CoSiTi in P-62m, #189, Cd incorporated on the Si sublattice (next to 3 Co and 6 Ti), substitution level 1/9 by DFT-HSE06 (remark: doubtful: the average over energy may be far from the value at the Fermi level itself, and can even change the other way) => density of states within about 0.4 eV of the Fermi level 0.352 states/eV per atom
K6CuSi2O8 in P-1 by PBEsol+D3(BJ) => largest spin moment on one atom 0.548 μB
PtGaAl4 in Fddd, neutral Al-on-Ga antisite, 24-atom cell by HISS => density of states within about 0.4 eV of the Fermi level 0.209 states/eV per atom
rock-salt cadmium(II) sulfide, Sb incorporated on the Cd sublattice, with 12.5% antimony by DFT-HSE06 => computed widest gap near the Fermi level 0.434 eV, computed gap between filled and empty levels 0.000 eV [lab value: undoped CdS (wurtzite, zincblende): band gap = 2.42 eV (300 K, direct)]
CuGa3Ir4(100) in I4/mmm, #139, 4.2 Å thick film by DFT-HSE06 => density of states within about 0.2 eV of the Fermi level 0.563 states/eV per atom
HfN5Ti2Zr2(010) in Immm, #71, 8.9 Å thick film by DFT-r2SCAN => mean distance to the nearest neighbour 2.138 Å, distance between the film's outermost nuclei 6.851 Å, shortest distance between two atoms 2.046 Å
CuIn2Sn2 in C2/c, neutral Cu vacancy, 30-atom cell, from the pure elements by SevenNet-l3i5 (machine-learned potential) => formation energy 0.2 eV
Lu2OY6 in Fm-3m, #225 by SevenNet-l3i5 (machine-learned potential) => formation energy -0.7 eV per atom